Ca-Cu-Ga compound Ca₃Cu₈Ga (R3m, #160) | r2SCAN meta-GGA | average Bader charge of Ca 1.29 e | average Bader charge of Cu -0.45 e | average Bader charge of Ga -0.26 e
C4H10NO5P (P-1) | r²SCAN+rVV10 | average Bader charge of C 0.84 e | average Bader charge of H 0.12 e | average Bader charge of P 3.81 e | average Bader charge of O -1.34 e | average Bader charge of N -1.65 e
BiBa₂TeO₆ (Fm3̄m, #225) | r2SCAN meta-GGA | average Bader charge of Ba 1.61 e | average Bader charge of Bi 1.90 e | average Bader charge of Te 2.80 e | average Bader charge of O -1.32 e
KCuP2Se5 (P21/c) | r²SCAN+rVV10 | average Bader charge of K 0.83 e | average Bader charge of Cu 0.43 e | average Bader charge of P 0.40 e | average Bader charge of Se -0.41 e
Pd5Bi (Cmme) | r2SCAN meta-GGA | average Bader charge of Pd -0.14 e | average Bader charge of Bi 0.69 e
Y-Zn-Al compound YZn₁₇Al (R3m, #160) | r2SCAN meta-GGA | average Bader charge of Y 1.58 e | average Bader charge of Zn -0.12 e | average Bader charge of Al 0.53 e
molybdenum aluminum germanide MoAlGe (P3₂12, #153) | r2SCAN meta-GGA | average Bader charge of Mo -0.59 e | average Bader charge of Al 1.52 e | average Bader charge of Ge -0.93 e
Ba4IrGa (C2/c) | r2SCAN meta-GGA | average Bader charge of Ba 0.96 e | average Bader charge of Ir -1.80 e | average Bader charge of Ga -2.03 e
Hf-Mn-Al compound HfMn₂Al₅ (I4/mmm, #139) | r2SCAN meta-GGA | average Bader charge of Hf 0.68 e | average Bader charge of Mn -0.71 e | average Bader charge of Al 0.15 e
barium palladium germanide BaPd₄Ge (C2/m, #12) | r2SCAN meta-GGA | average Bader charge of Ba 1.29 e | average Bader charge of Pd -0.40 e | average Bader charge of Ge 0.33 e
Sr-Pd-In compound Sr₂Pd₂In₃ (C2/m, #12) | r2SCAN meta-GGA | average Bader charge of Sr 1.33 e | average Bader charge of Pd -1.07 e | average Bader charge of In -0.18 e
Ho5Ir3 (P4/ncc) | r2SCAN meta-GGA | average Bader charge of Ho 1.42 e | average Bader charge of Ir -2.36 e
tantalum iron carbide Ta₄FeC₂ (Cmcm, #63) | r2SCAN meta-GGA | average Bader charge of Ta 1.34 e | average Bader charge of Fe -1.27 e | average Bader charge of C -2.04 e
C₁₃H₁₄N₂O₄ (P1̄, #2) | r²SCAN+rVV10 | average Bader charge of C 0.35 e | average Bader charge of H 0.13 e | average Bader charge of O -1.10 e | average Bader charge of N -0.99 e
Sc-Ir-Ga compound Sc₆Ir₅Ga (Immm, #71) | r2SCAN meta-GGA | average Bader charge of Sc 1.61 e | average Bader charge of Ir -1.80 e | average Bader charge of Ga -0.70 e
thallium lead osmium oxide Tl₂PbOsO₆ (R3̄, #148) | r2SCAN meta-GGA | average Bader charge of Tl 0.91 e | average Bader charge of Pb 1.47 e | average Bader charge of Os 2.85 e | average Bader charge of O -1.02 e
Ba4Mg3Zn (P4/mmm) | r2SCAN meta-GGA | average Bader charge of Ba 0.93 e | average Bader charge of Mg -0.85 e | average Bader charge of Zn -1.17 e
Ca4AuN2 (Cmcm) | r2SCAN meta-GGA | average Bader charge of Ca 1.37 e | average Bader charge of Au -1.47 e | average Bader charge of N -2.01 e
C₁₄H₁₂Co₃N₂O₁₂ (P1̄, #2) | r²SCAN+rVV10 | average Bader charge of N -1.34 e | average Bader charge of H 0.36 e | average Bader charge of Co 1.42 e | average Bader charge of C 0.65 e | average Bader charge of O -1.25 e
Zr-Bi compound Zr₃Bi₂ (Pnma, #62) | r²SCAN+rVV10 | average Bader charge of Zr 1.00 e | average Bader charge of Bi -1.51 e
Cm(NO₃)(OH)₂ (P2₁, #4) | r²SCAN+rVV10 | average QTAIM charge on Cm 2.22 e | average Bader charge of N 0.91 e | average Bader charge of H 0.60 e | average Bader charge of O -0.87 e
Sc-Ti-Ga compound ScTi₂Ga₄ (I4/mmm, #139) | r2SCAN meta-GGA | average Bader charge of Sc 1.51 e | average Bader charge of Ti 1.07 e | average Bader charge of Ga -0.91 e
Ti-W-Ga compound Ti₆WGa₅ (C2/m, #12) | r2SCAN meta-GGA | average Bader charge of Ti 1.04 e | average Bader charge of W -1.33 e | average Bader charge of Ga -0.99 e
C₁₁H₁₆O₅ (P1̄, #2) | r²SCAN+rVV10 | average Bader charge of C 0.45 e | average Bader charge of H 0.05 e | average Bader charge of O -1.16 e
cesium thallium manganese bromide CsTl₂MnBr₆ (P2₁/c, #14) | r²SCAN+U+rVV10 | average Bader charge of Cs 0.86 e | average Bader charge of Tl 0.67 e | average Bader charge of Mn 1.43 e | average Bader charge of Br -0.60 e
Zr-Mo-Zn compound Zr₄MoZn₃ (P4/mmm, #123) | r2SCAN meta-GGA | average Bader charge of Zr 1.11 e | average Bader charge of Mo -1.25 e | average Bader charge of Zn -1.06 e
K-Cd-Tl compound K₁₄Cd₉Tl₂₁ (P6̄2m, #189) | r2SCAN meta-GGA | average Bader charge of K 0.74 e | average Bader charge of Cd -0.10 e | average Bader charge of Tl -0.45 e
Sr-Ag-Ga compound SrAgGa (C2/m, #12) | r2SCAN meta-GGA | average Bader charge of Sr 1.35 e | average Bader charge of Ag -0.76 e | average Bader charge of Ga -0.60 e
Hf3Ti2Al3 (P63/mcm) | r2SCAN meta-GGA | average Bader charge of Hf 0.84 e | average Bader charge of Ti 0.88 e | average Bader charge of Al -1.43 e
Ce2Ir4GeSi3 (P-4m2) | r2SCAN meta-GGA | average Bader charge of Ce 1.63 e | average Bader charge of Ir -1.59 e | average Bader charge of Ge 0.32 e | average Bader charge of Si 0.93 e
Y2Cu2Si (C2/c) | r2SCAN meta-GGA | average Bader charge of Y 1.55 e | average Bader charge of Cu -1.01 e | average Bader charge of Si -1.08 e
AcH₃S₃O₁₂ (P6₃, #173) | r2SCAN meta-GGA | average Bader charge of Ac 2.53 e | average Bader charge of H 0.65 e | average Bader charge of S 4.08 e | average Bader charge of O -1.39 e